We ran MACE-MPA-0 (machine-learned potential) on cubic ordered InP0.5As0.5 (#216) and found that its mean atomic volume is 28.1 Å³/atom.

When trigonal W3MoS7Se (#156) ((0001) plane strained biaxially by +1%) is calculated with HSE06@PBE, the calculated bandgap is 0.90 eV.

We ran PBE+D3(BJ) on trigonal ordered GaTe0.25Se0.75 (#156) (under 2 GPa pressure) and found that its reciprocal of the direction-averaged inverse hole effective mass is 0.139 m₀.

When tetragonal Sr6CN2Se (#123) is calculated with r²SCAN, the lowest Γ-point phonon frequency excluding acoustic modes (imaginary reported as negative) is -161.5 cm^-1.

When tetragonal RhNiAl2 (#123) ((001) plane strained biaxially by -1.2%) is calculated with PET-OMat-S (machine-learned potential) (remark: without LO-TO splitting), the highest Γ-point phonon frequency is 379 cm^-1.

We ran optB88-vdW on tetragonal Zr4NbN5 (#139) and found that its calculated bandgap is 0.00 eV.

When a 2D slab of Mn2SbPSe6 is calculated with revPBE, the maximum spin magnetic moment on a single atom is 3.707 μB.

We ran rev-vdW-DF2 on monoclinic PtWSe4 (#10) (under 2 GPa pressure) and found that its unit-cell parameter a is 5.383 Å, its b lattice parameter is 3.519 Å, its unit-cell parameter c is 6.555 Å, its crystallographic density Dx is 9.295 g/cm³, its average nearest-neighbor distance is 2.532 Å and its minimum distance from Se to its nearest neighbors is 2.521 Å.

We ran revTPSS on tetragonal Ta2VC3 (#139) and found that its mean atomic volume is 10.5 Å³/atom.

We ran GGA-PBE on tetragonal BaMnAu2 (#123) (+1% (110) biaxial strain, out-of-plane dimension fixed) and found that its density of states N(E) averaged over approximately EF ± 0.2 eV is 0.658 states/eV per atom, its mean Fermi velocity ⟨vF⟩ is 4.901 10⁵ m/s, its spin polarization near the Fermi level is -42.38 % and its maximum spin magnetic moment on a single atom is 4.216 μB.

We ran PET-OMAD-S (machine-learned potential) on orthorhombic ordered Zr0.5Ti0.5O2 (#65) ((001) plane strained biaxially by +1%) and found that its mean atomic volume is 11.7 Å³/atom.

We ran rev-vdW-DF2 on hexagonal SnMgS2 (#187) (remark: doubtful) and found that its reciprocal of the direction-averaged inverse hole effective mass is 0.522 m₀.